Calculations on CaScTaCu2 (I-4m2) with PET-MAD-S 1.6 (machine-learned potential) (remark: doubtful: it relaxed to a cell whose proportions differ from the given one's by over 8%) yield a min. optical phonon freq. at Γ (imag. as negative) of 93.09 1/cm. With DFT (PBEsol), we obtain for rhombohedral In2Al2As3Sb (R3m) (uniaxial strain ∥ [1-100]: +2%) an atomic volume of 27.1 Å³ per atom. With PET-MAD-S 1.6 (machine-learned potential), we obtain for orthorhombic GaSeS (Pmna) (remark: without LO-TO splitting) a highest phonon wavenumber at q = 0 (without LO–TO splitting) of 401 1/cm. Calculations on rhombohedral Rb2AuBr (R-3m) with r2SCAN meta-GGA yield a me* of 0.41 m_0. Calculations on tetragonal SrCa2Si (P4/mmm) with DFT (PBEsol) yield an atomic volume of 32.9 Å³ per atom. With PET-OMat-S (machine-learned potential), we obtain for cubic MgPdTe (F-43m) a min. optical phonon freq. at Γ (imag. as negative) of 102.8 1/cm. Calculations on orthorhombic Sc2Ni2Si (Immm) with DFT-LDA yield a D(E) averaged from about 0.2 eV below to about 0.2 eV above EF of 0.821 states/eV per atom. Calculations on Sr2GeO4 (I4/mmm) (-1% biaxial strain in the (001) plane) with r2SCAN meta-GGA yield an atomic volume of 12.8 Å³ per atom. With MACE-MPA-0 (machine-learned potential), we obtain for SrCaS2O8 (P-3m1) an elastic stiffness c44 of 29.93 GPa, a Hill-averaged Poisson ratio of 0.306, a longitudinal wave velocity of the polycrystalline aggregate of 5.234 km/s, an aggregate shear-wave velocity VS of 2.768 km/s and a Debye temperature from elastic wave velocities of 369.2 K. With DFT-LDA, we obtain for L21 MnPd2In a min. optical phonon freq. at Γ (imag. as negative) of 124.9 1/cm. Calculations on tetragonal Mg2LaZn2 (I4/mmm) with r²SCAN+SOC yield an atomic volume of 23.0 Å³ per atom. With BEEF-vdW, we obtain for trigonal ZrMoSe3Te (P3m1) (+3% shear deformation between [1-100] and [0001]) a D(E) averaged from about 0.2 eV below to about 0.2 eV above EF of 0.337 states/eV per atom, an energy difference ΔE with respect to the unstrained lattice of 0.255 meV atom⁻¹ and a shear stress of 0.106 GPa. With AM05, we obtain for orthorhombic BaCdSnO4 (Pmc2_1) a calculated bandgap energy of 1.66 eV. With r2SCAN meta-GGA, we obtain for monoclinic TlMgAlI2Br4 (C2) a min. optical phonon freq. at Γ (imag. as negative) of 29.90 1/cm, an average electronic part of the relative permittivity of 3.742 and a zero-frequency electronic refractive index (directional average) of 1.934. Calculations on InSBr (Pmn21) with BEEF-vdW yield an atomic volume of 33.2 Å³ per atom. With r2SCAN meta-GGA, we obtain for orthorhombic NiAu2CuSn2 (Immm) (uniaxial strain ∥ [001]: +1.5%) an atomic volume of 17.7 Å³ per atom. Calculations on monoclinic In4AlGaN6 (Pm) with HSE06 hybrid DFT yield a calculated bandgap energy of 1.26 eV. Calculations on tetragonal Ba3Hf2S7 (I4/mmm) with r2SCAN meta-GGA yield a calculated direct gap Eg,dir of 1.371 eV. Calculations on CsRb2KI4 (Cmmm) with SOGGA11-X yield an atomic volume of 50.4 Å³ per atom. Calculations on orthorhombic FeIn (Cmmm) with HSE06 hybrid DFT yield an atomic volume of 19.5 Å³ per atom. With DFT (PBEsol), we obtain for rhombohedral Ga3Al2P4As (R3m) a min. optical phonon freq. at Γ (imag. as negative) of 54.76 1/cm, a mean phonon thermal conductivity κph at a temperature of 300 K of 40.57 W/mK, a κL (⊥ c, 300 K) of 47.07 W/mK, a c-axis component of the lattice thermal conductivity tensor at 300 K of 27.56 W/mK and a κl,avg (300 K, no isotope scattering) of 41.65 W/mK. With rMS-RPBEl, we obtain for RbBaSrO6Br (R3m) (remark: doubtful) a hole effective mass mh* harmonically averaged over directions of 2.797 m_0. Calculations on Ag3SbO4 (P-43n) (+2% uniaxial strain along [110]) with BEEF-vdW yield a D(E) averaged from about 0.4 eV below to about 0.4 eV above EF of 0.410 states/eV per atom, an energy difference ΔE with respect to the unstrained lattice of 0.495 meV atom⁻¹ and a uniaxial normal stress (compression negative) of 0.504 GPa. Calculations on monoclinic Cd2Sn2P3Sb (C2) with HSE06 hybrid DFT yield a calculated bandgap energy of 0.77 eV. Calculations on rock-salt CsF ((001) in-plane biaxial strain of +0.75%) with DFT (PBEsol) yield a me* of 0.40 m_0. Calculations on tetragonal CaSn2S3 (I4/mmm) with LDA (VWN) (remark: doubtful: the gap is so narrow that the bands may be inverted) yield a hole effective mass mh* harmonically averaged over directions of 0.073 m_0. Calculations on rhombohedral FrICl2 (R-3m) with MS0 yield an atomic volume of 38.4 Å³ per atom. Calculations on tetragonal NiGe (P4/nmm) with rVV10 yield a min. optical phonon freq. at Γ (imag. as negative) of 107.5 1/cm. With DFT (PBEsol), we obtain for Ru2Ni (I4/mmm) (remark: without LO-TO splitting) a highest phonon wavenumber at q = 0 (without LO–TO splitting) of 256 1/cm. Calculations on cubic AgCoP (F-43m) (lattice parameters set to RhCoP values) with WC yield a net magnetic moment μ of 0.00 Bohr magnetons per atom. Calculations on rhombohedral Pb4CdS4Se (R3m) with DFT (PBEsol) yield an atomic volume of 24.9 Å³ per atom. With DFT (PBEsol), we obtain for monoclinic YNi3ZnAl (P2/m) (lattice parameters set to CaNi3ZnAl values) a ρ(300 K) of 15.0 micro-ohm cm.